DFT results

According to WC, trigonal PGO (Pb5Ge3O11) (P3, No. 143) (remark: doubtful: it includes the strain energy of another functional's geometry) has a formation energy of -1.42 eV/atom. According to AM05, orthorhombic niobium molybdenum cobalt silicide (NbMoCo2Si2) (Pmn21, No. 31) (remark: doubtful: it includes the strain energy of another functional's geometry) has a formation energy of -0.72 eV/atom. According to GGA-PBEsol, monoclinic AlB5N6 (C2, No. 5) has a formation energy of -1.19 eV/atom. According to PET-OMat-S (machine-learned potential), orthorhombic Sc-Mn-Ir-Sn compound Sc3Mn2IrSn3 (Amm2, No. 38) has a formation energy of -0.46 eV/atom. According to GGA-PBEsol, monoclinic scandium bismuth selenide (ScBi3Se6) (P21/m, No. 11) has a formation energy of -0.64 eV/atom. According to r²SCAN, tetragonal Mg-La-Sc compound Mg4La3Sc (P4/mmm, No. 123) has a formation energy of -0.09 eV/atom. According to GGA-PBEsol, monoclinic Mn-Fe-Co-Ni compound Mn3Fe9Co2Ni (Cm, No. 8) (remark: doubtful) has a formation energy of 0.04 eV/atom. According to GGA-PBEsol, tetragonal Cd2GeSe4 (I-42m, No. 121) has a formation energy of -0.42 eV/atom. According to HSE06, GdCuGe (P63/mmc) (remark: doubtful: it includes the strain energy of another functional's geometry) has a formation energy of -0.72 eV/atom. At the GGA-PBEsol level, hexagonal Mn-Sn compound Mn3Sn (P63/mmc, No. 194) shows a formation energy of 0.10 eV/atom. As measured, SnO2 (rutile, P42/mnm) has a formation enthalpy of -138.8 kcal/mol, or -2.006 eV/atom. At the LAK level, SnO2 (C2/m) (remark: doubtful: it includes the strain energy of another functional's geometry) shows a formation energy of -1.97 eV/atom. At the r2SCAN+SOC level, Ba2Ag (P-3m1) shows a formation energy of -0.12 eV/atom. According to HSE06+D3(BJ), a 2D sheet of trigonal GeBiTe3 (P-31m, No. 162) (1-layer-thick film) (remark: doubtful: it includes the strain energy of another functional's geometry) has a formation energy of -0.01 eV/atom. According to vdW-DF-cx, a 2D sheet of trigonal AlGeTe3 (P-31m, No. 162) (1-layer-thick film) (remark: doubtful: it includes the strain energy of another functional's geometry) has a formation energy of -0.15 eV/atom. According to r2SCAN+SOC, Ca3Pd2As4 (C2/m) has a formation energy of -1.01 eV/atom. According to r²SCAN, orthorhombic B4AlSb3As2 (Imm2, No. 44) has a formation energy of 0.25 eV/atom. At the r²SCAN level, monoclinic ordered NaTa0.5Nb0.5Se1.5Te0.5 (Cm, No. 8) (remark: doubtful: it includes the strain energy of another functional's geometry) shows a formation energy of -1.02 eV/atom. At the GGA-PBEsol level, monoclinic cadmium mercury telluride (Cd5HgTe6) (C2, No. 5) shows a formation energy of -0.34 eV/atom. At the r2SCAN+SOC level, GaB2As2Sb (Imm2) (remark: doubtful: it includes the strain energy of another functional's geometry) shows a formation energy of 0.09 eV/atom. At the GGA-PBEsol level, monoclinic ordered Mg0.5Zn0.5S0.5Se0.5 (Pm, No. 6) shows a formation energy of -1.01 eV/atom. At the HSE06 level, tetragonal BeCdSnSiP4 (I-4, No. 82) shows a formation energy of -0.21 eV/atom. At the vdW-DF level, triclinic ordered ReS0.5Te1.5 (P-1, No. 2) (remark: doubtful: it includes the strain energy of another functional's geometry) shows a formation energy of -0.03 eV/atom. According to AM05, monoclinic ordered LaTe0.5Se0.25S0.25 (P2/m, No. 10) (remark: doubtful: it includes the strain energy of another functional's geometry) has a formation energy of -1.84 eV/atom. According to HSE06, monoclinic Sr4PSbCl2 (P2/m, No. 10) has a formation energy of -1.72 eV/atom. According to MACE-MPA-0 (machine-learned potential), Zr2TiCo2Si3 (Cmc21) has a formation energy of -0.84 eV/atom. At the r2SCAN+D3(BJ) level, a 2D sheet of orthorhombic vanadium telluride (VTe5) (Cmcm, No. 63) (1-layer-thick film) shows a formation energy of -0.10 eV/atom. According to SevenNet-l3i5 (machine-learned potential), orthorhombic Ta-Ru-Ni compound Ta2RuNi5 (Cmmm, No. 65) has a formation energy of -0.34 eV/atom. At the LDA level, a 2D sheet of monoclinic ZrTeS4 (C2/m, No. 12) (1-layer-thick film) (remark: doubtful: it includes the strain energy of another functional's geometry) shows a formation energy of -0.81 eV/atom. According to r²SCAN, orthorhombic ordered In0.5Ga0.25Al0.25As (Amm2, No. 38) has a formation energy of -0.45 eV/atom. At the GGA-PBEsol level, monoclinic Sr-Cu compound Sr2Cu (C2/m, No. 12) shows a formation energy of -0.04 eV/atom. Measurements on NiSn (phase not stated) find a formation enthalpy of -62.7 kJ/mol, or -0.325 eV/atom (298 K). At the SevenNet-l3i5 (machine-learned potential) level, NiSn (P63/mmc) shows a formation energy of -0.24 eV/atom. According to LDA, monoclinic Y6P5As (C2/m, No. 12) (remark: doubtful: it includes the strain energy of another functional's geometry) has a formation energy of -1.70 eV/atom.